{"compound": "gaseous GaMeCl2", "system": "name: dichloro(methyl)gallium", "method": "r²SCAN-D4//ωB97X-D3(BJ)", "remark": "not checked against measurements", "first adiabatic ionization energy [eV]": 10.08, "adiabatic EA [eV]": 1.23, "anion VDE [eV]": 2.39}
{"compound": "gaseous Zr(NH2)(NMe2)", "system": "name: amido(dimethylamido)zirconium", "method": "ωB97M-V//ωB97X-D3(BJ)", "remark": "not checked against measurements; a ground state's spin is unsure; spin-contaminated", "first adiabatic ionization energy [eV]": 5.67, "electron affinity at the fixed neutral geometry [eV]": 0.30, "adiabatic EA [eV]": 0.45}
{"compound": "gaseous BMe2(CH2tBu)", "system": "name: dimethyl(neopentyl)borane", "method": "r²SCAN-D4//ωB97X-D3(BJ)", "first adiabatic ionization energy [eV]": 8.68}
{"compound": "gaseous SnF2(NH2)", "system": "name: amidodifluorotin", "method": "ωB97M-V//ωB97X-D3(BJ)", "remark": "not checked against measurements; a structure keeps a stray imaginary mode", "first adiabatic ionization energy [eV]": 8.78}
{"compound": "gaseous BHF", "system": "name: fluorohydridoboron", "method": "PBE0-D3(BJ)//ωB97X-D3(BJ)", "first adiabatic ionization energy [eV]": 8.10}
{"compound": "gaseous SiH(SiH3)2", "system": "name: hydridobis(silyl)silicon", "method": "CCSD(T)//ωB97X-D3(BJ)", "first adiabatic ionization energy [eV]": 7.38}
{"compound": "gaseous B(NH2)", "system": "name: amidoboron", "method": "ωB97M-V//ωB97X-D3(BJ)", "remark": "not checked against measurements", "first adiabatic ionization energy [eV]": 9.04}
{"compound": "gaseous GaMe2(NHtBu)", "system": "name: (tert-butylamido)dimethylgallium", "method": "r²SCAN-D4//ωB97X-D3(BJ)", "remark": "not checked against measurements", "first adiabatic ionization energy [eV]": 7.42}
{"compound": "gaseous ReI5", "system": "name: rhenium pentaiodide", "method": "r²SCAN-D4//ωB97X-D3(BJ)", "remark": "not checked against measurements; a ground state's spin is unsure", "adiabatic ionization energy (rearranged cation) [eV]": 8.09}
{"compound": "gaseous HfF3(AsH3)", "system": "name: (arsine)trifluorohafnium", "method": "ωB97M-V//ωB97X-D3(BJ)", "remark": "not checked against measurements", "first adiabatic ionization energy [eV]": 6.07}
{"compound": "gaseous Al(tBu)2", "system": "name: bis(tert-butyl)aluminium", "method": "CCSD(T)//ωB97X-D3(BJ)", "first adiabatic ionization energy [eV]": 5.90}
{"compound": "gaseous AsH(NCO)", "system": "name: hydrido(isocyanato)arsenic", "method": "ωB97M-V//ωB97X-D3(BJ)", "remark": "not checked against measurements", "first adiabatic ionization energy [eV]": 8.51}
{"compound": "gaseous SiFClI", "system": "name: chlorofluoroiodosilyl radical", "method": "ωB97M-V//ωB97X-D3(BJ)", "first adiabatic ionization energy [eV]": 7.75}
{"compound": "gaseous Ta(NMe2)", "system": "name: (dimethylamido)tantalum", "method": "CCSD(T)//ωB97X-D3(BJ)", "remark": "not checked against measurements; a ground state's spin is unsure", "first adiabatic ionization energy [eV]": 6.64}
{"compound": "gaseous NCl2Br", "system": "name: bromodichloroamine", "method": "ωB97M-V//ωB97X-D3(BJ)", "remark": "not checked against measurements", "first adiabatic ionization energy [eV]": 9.32, "electron affinity at the fixed neutral geometry [eV]": 1.18, "adiabatic electron affinity (anion strongly elongated) [eV]": 2.50}
{"compound": "gaseous SiHFI", "system": "name: fluoroiodosilyl radical", "method": "PBE0-D3(BJ)//ωB97X-D3(BJ)", "first adiabatic ionization energy [eV]": 7.83}